Simulation summary

MgCdSc3Ag (I4/mmm, #139) was studied in HSE06, where its density of states within about 0.4 eV of the Fermi level equals 0.588 states/eV per atom, its shear modulus (Hill average) equals 41.70 GPa, its Young's modulus (Hill average) equals 103.8 GPa, its Poisson's ratio (Hill average) equals 0.245, its longitudinal speed of sound in a polycrystal equals 5.049 km/s and its transverse speed of sound in a polycrystal equals 2.934 km/s.
YSiTe3 (P-31m, #162) was studied in MACE-MPA-0+D3(BJ) (machine-learned potential), where its shear modulus (Hill average) equals 13.02 GPa, its Young's modulus (Hill average) equals 31.72 GPa, its elastic constant C11 equals 59.47 GPa, its elastic constant C12 equals 13.90 GPa, its elastic constant C13 equals 4.04 GPa and its elastic constant C33 equals 24.67 GPa.
Within r2SCAN, a scandium-for-chromium substitution (ScCr) in rock-salt chromium nitride (1 out of 16) (remark: not the ground state) is found to have a density of states within about 0.4 eV of the Fermi level of 0.434 states/eV per atom, a spin polarisation near the Fermi level of 83.12 %, a net spin moment of the cell of 43.8 μB and a largest spin moment on one atom of 2.619 μB.
Within rev-vdW-DF2, the neutral strontium vacancy (VSr) (site 3 of 4) in Sr6IrRh (Amm2, #38) (24-atom host supercell, chemical potentials taken from the elemental phases) (remark: doubtful: it includes the strain energy of another functional's geometry) is found to have a formation energy of 1.52 eV.
Within PET-MAD-S 1.6+D3(BJ) (machine-learned potential), ThIrBi (F-43m) is found to have a bulk modulus of 116 GPa.
Within r2SCAN+D3(BJ), an atomically thin sheet of PtTa2Se6 (C2/m, #12) (number of layers: 1) (remark: doubtful) is found to have a work function of 5.13 eV.
The neutral magnesium vacancy (VMg) in D019 Mg3Y (24 atoms per supercell) was studied in PBEsol, where its density of states within about 0.4 eV of the Fermi level equals 0.815 states/eV per atom.
Within PBEsol, the (11-20) surface of CoPd2Ni4 (R3m) (5.1 Å film) is found to have a density of states within about 0.2 eV of the Fermi level of 1.636 states/eV per atom, a spin polarisation near the Fermi level of -80.02 % and a largest spin moment on one atom of 2.007 μB.